DFT results

CaAgO2 (space group P4/mmm, #123) by DFT (LDA) → electronic density of states near the Fermi level (within about 0.2 eV) 0.147 states/eV per atom
Ti2CoAl3 (space group R-3m, #166), under an applied pressure of 2 GPa by DFT-r2SCAN → electronic density of states near the Fermi level (within about 0.2 eV) 0.840 states/eV per atom
Cu3BiS2Te2 (space group Cmm2) by DFT-PBEsol → electronic density of states near the Fermi level (within about 0.2 eV) 0.477 states/eV per atom
Ag2Rh5 (space group I4/mmm, #139) by DFT-PBEsol → electronic density of states near the Fermi level (within about 0.2 eV) 1.147 states/eV per atom